First-principles data

- tetragonal rutile SnO2, nitrogen interstitial, in the lowest-energy configuration along its migration path: r²SCAN (remark: a rival form or path lies close; not checked against measurements) relaxation volume at charge +1, Fermi level at the top of the valence band 9.1 Å^3, V_rel (q = +1, E_F = CBM) 17.7 Å^3
- w-AlN, zinc–yttrium defect pair (Zn_Al–Y_Al), minimum-energy configuration at every charge state: DD-r2SCAN (remark: not checked against measurements) V_rel (q = 0) 15.5 Å^3, rate of change of formation energy with (001) in-plane biaxial tensile strain at charge 0 -421 meV/%, rate of change of the formation energy with uniaxial-stress tensile strain along [100], q = 0, lowest value over orientations -154 meV/%, strain derivative of the defect formation energy for uniaxial stress along [100] (tensile strain positive), charge state 0, maximum over defect orientations -142 meV/%
- zinc-blende ZnSe in F-43m, Li on Zn's site next to a vacancy of Se, in its lowest form at each charge: r²SCAN (remark: not checked against measurements) relaxation volume at charge +1, Fermi level at the top of the valence band 17.5 Å^3, V_rel (q = +1, E_F = CBM) 28.0 Å^3, dΔE_f/dε for (001) in-plane biaxial strain (positive in tension), q = +1, ε_F = 0 at the VBM -59 meV/%, dE_f/dε for uniaxial stress ∥ [110] (ε > 0 in tension, q = +1, E_F = E_VBM, min. over orientations) -38 meV/%, formation energy change per unit tensile strain under [110] uniaxial stress, highest value over orientations, q = +1, E_F at the valence band maximum -21 meV/%
- PdAl in P2_13, #198, vacancy–carbon defect pair (V_Al–C_i): r²SCAN relaxation volume in a 216-site supercell -1.8 Å^3, separation between the defect atom and its nearest Al neighbour 2.06 angstrom, d(C–vac) 1.51 angstrom, net atomic charge of the C defect atom from Bader analysis -1.38 e
- monoclinic HfO2 in P21/c, La on Hf's site next to Sn on Hf's site, in its lowest form at each charge: HSE (remark: not checked against measurements) V_rel (q = 0) 15.2 Å^3
- A-type La2O3, strontium–hafnium defect pair (Sr_La–Hf_La), minimum-energy configuration at every charge state: r²SCAN (remark: not checked against measurements) relaxation volume at charge -1, Fermi level at the top of the valence band 1.4 Å^3, V_rel (q = -1, E_F = CBM) 1.1 Å^3
- Mo2C in Pbcn, #60, F bound to the C vacancy, F coordinated by 4 Mo and 2 C: r²SCAN (remark: rough, from a coarse k-mesh) relaxation volume ΔV_rel 5.5 Å^3
- β-Ga2O3 in C2/m, #12, vacancy–calcium defect pair (V_Ga–Ca_Ga), minimum-energy configuration at every charge state: HSE (remark: not checked against measurements) relaxation volume at charge -1, Fermi level at the top of the valence band 12.0 Å^3, V_rel (q = -1, E_F = CBM) 4.6 Å^3
- zinc-blende InP, tin–cadmium defect pair (Sn_In–Cd_In), minimum-energy configuration at every charge state: DD-r2SCAN V_rel (q = 0) -0.1 Å^3, lowest (most negative or least positive) strain derivative of the formation energy among defect orientations, (001) biaxial tension, q = 0 -2 meV/%, biaxial strain coefficient of the defect formation energy ((001) plane, tensile positive), highest value over all orientations, charge state 0 2 meV/%, rate of change of the formation energy with uniaxial-stress tensile strain along [110], q = 0, lowest value over orientations -1 meV/%, strain derivative of the defect formation energy for uniaxial stress along [110] (tensile strain positive), charge state 0, maximum over defect orientations 1 meV/%
- 4H-SiC, beryllium–aluminum defect pair (Be_Si–Al_Si), minimum-energy configuration at every charge state: HSE (remark: the spin is unsure; not checked against measurements) V_rel (q = 0) 3.1 Å^3, rate of change of formation energy with (001) in-plane biaxial tensile strain at charge 0 -60 meV/%, rate of change of the formation energy with uniaxial-stress tensile strain along [100], q = 0, lowest value over orientations -55 meV/%, strain derivative of the defect formation energy for uniaxial stress along [100] (tensile strain positive), charge state 0, maximum over defect orientations -8 meV/%
- IrAl in Pm-3m, #221, bromine interstitial, another low-energy site, Br with 2 Al and 4 Ir neighbors, 1.57 Å from the nearest ideal Al lattice position: r²SCAN (remark: the real crystal is probably full of vacancies, unlike this ideal one; rough, from a coarse k-mesh) relaxation volume ΔV_rel 33.5 Å^3
- alpha-quartz SiO2, hafnium–boron defect pair (Hf_Si–B_Si), minimum-energy configuration at every charge state: HSE (remark: not checked against measurements) relaxation volume at charge -1, Fermi level at the top of the valence band 8.8 Å^3, V_rel (q = -1, E_F = CBM) -8.1 Å^3, dΔE_f/dε for (001) in-plane biaxial strain (positive in tension), q = -1, ε_F = 0 at the VBM -43 meV/%, dE_f/dε for uniaxial stress ∥ [100] (ε > 0 in tension, q = -1, E_F = E_VBM, min. over orientations) -61 meV/%, formation energy change per unit tensile strain under [100] uniaxial stress, highest value over orientations, q = -1, E_F at the valence band maximum 37 meV/%
- diamond (C), carbon–arsenic defect pair (C_i–As_C), minimum-energy configuration at every charge state: HSE V_rel (q = 0) 20.6 Å^3, lowest (most negative or least positive) strain derivative of the formation energy among defect orientations, (001) biaxial tension, q = 0 -1277 meV/%, biaxial strain coefficient of the defect formation energy ((001) plane, tensile positive), highest value over all orientations, charge state 0 -641 meV/%, rate of change of the formation energy with uniaxial-stress tensile strain along [110], q = 0, lowest value over orientations -697 meV/%, strain derivative of the defect formation energy for uniaxial stress along [110] (tensile strain positive), charge state 0, maximum over defect orientations -262 meV/%
- cubic Y2O3, iron substitutional on yttrium, minimum-energy configuration at every charge state: HSE (remark: not checked against measurements) V_rel (q = 0) -11.8 Å^3
- MoSi2 in I4/mmm, #139, chlorine interstitial migration, Cl displacing Si from its site, rate-limiting saddle for in-plane diffusion in (001), 3 Si and 3 Mo neighbours, host Si pushed off ideal sites: r²SCAN (remark: rough, from a coarse k-mesh) relaxation volume ΔV_rel 25.5 Å^3
- zinc-blende ZnS in F-43m, #216, nickel interstitial, in the lowest-energy configuration along its migration path: HSE (remark: not checked against measurements) V_rel (q = 0) 6.7 Å^3